Calculated properties

| Compound | Symmetry | System | Functional | Remark | Result |
|---|---|---|---|---|---|
| non-crystalline Ga-Zn oxide of metal composition Ga:Zn = 1:2 | - | O atom (bonded to 4 Zn; 2.72 Å from the defect) at an O vacancy holding one H (charge +1; as H on metal; the missing O was bonded to 4 Zn; nearest metals Zn at 1.7 Å, Zn at 1.9 Å, Zn at 2.1 Å, Zn at 2.4 Å and Zn at 3.4 Å) | r2SCAN meta-GGA | not checked against measurements; a learned potential made the glass; without the cell's charged background, about 0.2 eV higher per unit of positive charge; with the core hole its sign may differ | initial-state O 1s binding-energy shift (relative to its element's mean in the defect-free film) 0.52 eV; initial-state O 1s binding-energy shift (relative to the same atom without the defect) 0.27 eV |
| amorphous La2Si2O7 | - | reaction Si-O + HCl → Si-Cl + H-O of one molecule with one Si-O bond, at one 1.69 Å bond picked as typical, with the attacked Si bonded to 4 O, and the leaving O to 2 Si and 1 La at angles of 90° and 135° to the bond | r²SCAN+rVV10 | this method missed its lab check on reaction energies; a learned potential made the glass; other bonds change too; the search is unsure in glasses with a metal; includes a lasting rearrangement of the glass | free energy of reaction (each gas at 1 bar, 25 °C) 3.23 eV; free energy of reaction (each gas at 1 bar, 400 °C) 3.82 eV; free energy of reaction (each gas at 1 bar, 900 °C) 4.59 eV |
| a single Ag adatom on Cu(110) under 1.5% of biaxial tension | - | - | transition-state theory on RPBE with r²SCAN+rVV10's prefactor | not checked against measurements | rate per path of hopping in the second easiest direction (25 °C) 0.33 s⁻¹; rate per path of hopping in the second easiest direction (100 °C) 130 s⁻¹; rate per path of hopping in the second easiest direction (250 °C) 110000 s⁻¹; rate per path of hopping in the second easiest direction (400 °C) 4.9e+06 s⁻¹ |
| TeO₂ glass | - | reaction Te-O + HF → Te-F + H-O of one molecule with one Te-O bond, one bond selected for low ETS, r = 1.89 Å, CN(attacked Te) = 4 O, CN(leaving O) = 2 Te, θ(Te–O–Te) = 107° | r²SCAN on r²SCAN+rVV10 geometries | barely checked against measurements; a learned potential made the glass; probably about 0.2 eV too low, to judge by coupled cluster on molecules; the highest of 3 saddles | transition-state energy (relative to the free gas and the empty glass) -0.07 eV; activation barrier (from the molecule's lowest state beside the bond) 0.56 eV |
| near-interface oxygen vacancy in the a-Al₂O₃/SnO(001) stack | - | distance to interface 2 = 0.8 Å, in a-Al₂O₃, Al coordination number 2 | HSE06+D3(BJ) | one site in one model; one charge is only metastable; includes a wider rearrangement of the stack; not converged with the cell's size; a lower structure may be missing; this method missed its lab check | transition level above valence band of SnO (+2/+1) 0.33 eV; transition level below conduction band of SnO (+2/+1) -0.09 eV; transition level above valence band of amorphous Al2O3 (+2/+1) 3.70 eV; transition level below conduction band of amorphous Al2O3 (+2/+1) 1.74 eV; transition level above valence band of SnO (+2/0) -0.02 eV; transition level below conduction band of SnO (+2/0) 0.27 eV |
| gaseous Ru(NH2)(hfac)(CO)2⁻ | - | anion of: amidodicarbonyl(hexafluoroacetylacetonato)ruthenium | ωB97M-V//ωB97X-D3(BJ) | - | ground-state spin multiplicity 2 |
| gaseous P(vinyl) | - | name: vinylphosphorus | binary-encounter-Bethe (BEB) theory on G0W0 levels//ωB97X-D3(BJ) | not checked against measurements | total electron-impact ionization cross section at 10 eV 0.0742 Å²; total electron-impact ionization cross section at 12 eV 0.751 Å²; total electron-impact ionization cross section at 15 eV 1.97 Å²; total electron-impact ionization cross section at 20 eV 4.05 Å²; total electron-impact ionization cross section at 30 eV 6.89 Å²; total electron-impact ionization cross section at 50 eV 8.86 Å² |
| bulk diffusion of C in Ru | - | - | RPBE+D4 | the same calculation in r2SCAN missed its lab check | activation energy including any defect formation 1.50 eV |
| anatase TiO2 (I41/amd) with W on 3.12% of the Ti sites (9.1×10²⁰ cm⁻³) | - | periodic array of neutral dopants, at the undoped r2SCAN lattice, no spin-orbit coupling | r2SCAN meta-GGA | the same calculation in HSE06 missed its lab check | optical effective mass (undoped host with as many electrons in rigid bands) 1.11 m_e; unscreened plasma energy (undoped host with as many electrons in rigid bands) 1.51 eV |
| cubic cadmium(II) telluride | - | W atom occupying a Cd lattice site, charge-state-specific ground-state geometry | r2SCAN meta-GGA | not checked against measurements | relaxation volume (charge +1, Fermi level at the valence band top) -3.1 Å³; relaxation volume (charge +1, Fermi level at the conduction band bottom) 9.7 Å³; slope of the formation energy with tensile biaxial strain in the (001) plane (charge +1, Fermi level at the valence band top) 5 meV/%; slope of the formation energy with tensile strain under uniaxial stress along [110] (charge +1, Fermi level at the valence band top, minimum over orientations) -8 meV/%; slope of the formation energy with tensile strain under uniaxial stress along [110] (charge +1, Fermi level at the valence band top, maximum over orientations) 13 meV/% |
| non-crystalline In-Ga oxide of metal composition In:Ga = 1:2 | - | O atom (neighbours Ga at 1.95 Å (which has 5 O), In at 2.10 Å (6 O), In at 2.11 Å (6 O); 3.62 Å from the defect) at an O vacancy (charge 0; the missing O was bonded to 2 In and 1 Ga; nearest metals Ga at 1.6 Å, In at 1.9 Å, In at 2.4 Å, Ga at 3.0 Å and Ga at 3.4 Å), spectrum broadened by 1 eV, photon energies calibrated using the experimental ZnO peak | r²SCAN with a full core hole | not checked against measurements; a learned potential made the glass | peak cross-section of the O K-edge absorption (1st of 4 peaks) 0.92 Mb; peak cross-section of the O K-edge absorption (2nd of 4 peaks) 0.97 Mb; peak cross-section of the O K-edge absorption (3rd of 4 peaks) 0.67 Mb; peak cross-section of the O K-edge absorption (4th of 4 peaks) 0.35 Mb |
| β-trisilicon tetranitride | #176 | complex of an Al atom occupying a Si lattice site and a C atom occupying a Si lattice site, net spin moment: 2 μB for charge +1, 1 μB for charge 0 | HSE06 hybrid DFT | the same atoms are lower as another defect; such barriers missed their lab check, and real ones can be far lower | classical capture barrier from the configuration-coordinate curves (hole capture at charge 0) 0.15 eV |
| non-crystalline In–Ga–Zn oxide with [In]:[Ga]:[Zn] = 1:2:1 | - | Zn atom (bonded to 4 O; 2.62 Å from the defect) at interstitial H (charge +1; as a hydroxyl; nearest metals Zn at 2.2 Å, Zn at 2.6 Å, Ga at 2.7 Å, Ga at 2.8 Å and In at 2.9 Å) | HSE06 on r²SCAN geometries | such values missed their lab check; a learned potential made the glass | quadrupole coupling C_Q of ⁶⁷Zn -25.2 MHz |
| hydroxylated monoclinic ZrO₂(-111) surface (4.5 bridging OH/nm²) | - | S atom (bonded to H and C, and to Zr of the surface; donating an H bond to O) of intact adsorbed HexSH, θ = 0.75 nm⁻² | r²SCAN ΔSCF on r²SCAN+rVV10 geometries | its lab check passed, but had no case like this; at best metastable, as a reacted form is lower | core-level S 2p3/2 binding energy (from the vacuum level of the adsorbate-free surface, calibrated to one measured line) 168.28 eV |
| α-cristobalite SiO2(101) with 4.9 single silanols per nm² | - | band of the O-H stretch of weakly hydrogen-bonded OH bonded to Hf and Si (one mode per cell) at the reacting site after the step B-O-H* + HfCl4 → B-O-HfCl3* + HCl (earlier: BCl3 binds at O-H and loses Cl as HCl, then H2O replaces the grafted group's Cl with OH, releasing HCl (twice)), 1.6 nm² cell | GGA-PBEsol | the product may have lower forms | mean length of the stretching bonds 0.990 Å |
| bare Rh(111) | - | ordered monolayer of the alkyne C20H38 (R-C≡CH → RCC* + ½ H2, R = octadecyl), 5.36 molecules per nm², 1 per cell | optB88-vdW on rev-vdW-DF2 geometries | this kind of calculation missed its lab check; such changes were mostly too negative; noisy by about 0.05 eV | change in work function on coating -1.54 eV |